Calculated properties

GGA-PBE predicts that a neutral Re vacancy (site 1 of 2) in Re in P63/mmc (36-atom cell) has a mean outward displacement of first-shell atoms from the defect site of -0.018 Å and a maximum atomic displacement in the host lattice of 0.044 Å.

PBE+D3(BJ) predicts that the neutral point defect V_Se (next to 3 Ta) in S5Se3SnTaW2 in P3m1 (48-atom host supercell) has a mean outward displacement of first-shell atoms from the defect site of 0.160 Å and a maximum atomic displacement in the host lattice of 0.371 Å.